isolated S⁰–Sn⁰ atom pair, lowest electronic state found, relative to the separate atoms | scalar-relativistic PBE0 (remark: not checked against measurements) | interaction energy (0.25 Å apart): 8458.3 eV | interaction energy (0.3 Å apart): 5646.3 eV | interaction energy (0.35 Å apart): 3885.8 eV | interaction energy (0.4 Å apart): 2725.9 eV | interaction energy (0.45 Å apart): 1970.4 eV | interaction energy (0.5 Å apart): 1464.2 eV
freestanding Hf0.5Zr0.5O2 membrane with (001) faces and 6 cation layers, derived from the polar oIII polymorph (Pca2_1), polar axis c, Hf and Zr in alternate planes, 1×2 cell, with 3 × (OH⁻ added on the positive face and H⁺ added on the negative face) per 53 Å² cell | r²SCAN+rVV10 (remark: not checked against measurements; sensitive to the arrangement of H; the k-mesh can miss a band edge) | electron affinity (from the bulk band edge, polarization's positive face): 2.79 eV | electron affinity (from the bulk band edge, polarization's negative face): 2.13 eV